InGa₃Te₂Se₂ [Cm], -2% [010] uniaxial strain by HSE06+D3 -> calculated lowest direct band-gap energy E_dir 1.142 eV, E_strain 2.830 meV per atom, uniaxial stress σ (positive in tension) -1.466 GPa